Calculations on the (110) surface of Hf₂Au (I4/mmm) (11.3 Å thick) with WC yield a computed VBM–CBM gap of 0.00 eV.
With GGA-PBEsol, we obtain for a slab model of the (001) surface of CuAuSn (around 13 angstroms thick, outermost tin swapped out for antimony) a computed VBM–CBM gap of 0.00 eV.
With GGA-PBEsol, we obtain for Fe₄Te₃S₅ (R3) a computed VBM–CBM gap of 0.00 eV.
With r²SCAN+D3(BJ), we obtain for a 2D sheet of BiSb₃Se₂Te₄ (Cm) (1-layer-thick film) a computed VBM–CBM gap of 0.93 eV.
Calculations on HfZrNiP (P2₁/m) with GGA-PBEsol yield a computed VBM–CBM gap of 0.00 eV.
With GGA-PBE, we obtain for a slab model of the (0001) surface of Re₃Ni (around 9 angstroms thick, outermost nickel swapped out for platinum) a computed VBM–CBM gap of 0.00 eV.
With PBE+D3(BJ), we obtain for SiGeO₄ (Cmmm) a computed VBM–CBM gap of 2.87 eV.
Calculations on Sn₂S₃Te (Pmc2₁) with PBE+D3(BJ) yield a computed VBM–CBM gap of 0.00 eV.
Calculations on the (001) surface of Mo₂Fe (Fmmm) (12.9 Å thick) with PW91 yield a computed VBM–CBM gap of 0.00 eV.
With PBE0@PBE, we obtain for SnGe₂SeTe₂ (P3m1) a computed VBM–CBM gap of 1.01 eV.
With HSE06@PBE, we obtain for the (100) surface of ZrO2 (Pca21) (5.3 Å film) (remark: doubtful: the cells may differ in a second way, such as a distortion that only some of them made, so their differences needn't come from the stated change) a computed VBM–CBM gap of 5.64 eV. In the lab, ZrO2 (phase not stated) shows a band gap of 5.8 eV (gate oxide).
With HSE, we obtain for the (110) surface of CsCl-type ScRh (9.0 Å thick) a computed VBM–CBM gap of 0.00 eV. Measurements on bulk ScRh (CsCl type, Pm-3m) find a band gap of 0 eV (a metal, no gap).